{"compound": "rhombohedral CrFe3Si4", "space_group": "R3", "method": "DFT-PBEsol", "volume [A^3/atom]": 11.0}
{"compound": "tetragonal LiLaTi2O6", "space_group": "I-42m", "system": "external pressure of 6 GPa", "method": "DFT-r2SCAN", "relative volume variation [%]": -3.233}
{"compound": "Al2NCl", "system": "ultrathin sheet, +0.75% in-plane biaxial strain", "method": "DFT-PBE", "⟨d_NN⟩ [Å]": 1.957, "thickness t measured between outermost atomic centres [Å]": 5.702, "shortest N–neighbor distance in the first coordination shell [Å]": 1.829, "distance from nitrogen to the furthest atom in its first coordination sphere [Å]": 1.843}
{"compound": "trigonal ordered InTe0.5Se0.25S0.25", "space_group": "P3m1", "method": "PBE+D3(BJ)", "mass density [g/cm^3]": 5.451, "⟨d_NN⟩ [Å]": 2.723, "lattice parameter a [Å]": 4.161, "c-axis lattice parameter [Å]": 16.77, "average distance from the In site to its 4 nearest neighbors [Å]": 2.749}